Calculated properties

Task: estimate the result of a collision-limit estimate on CCSD(T)//PBE0-D3(BJ) for the gas-phase reaction ScI2 → ScI + I (remark: not checked against measurements; a ground state's spin is unsure; the program warned about an electronic state).
Answer: log10 of an upper bound on the high-pressure rate constant in s⁻¹ (200 °C) -25.0, log10 of an upper bound on the high-pressure rate constant in s⁻¹ (300 °C) -18.0 and log10 of an upper bound on the high-pressure rate constant in s⁻¹ (400 °C) -13.1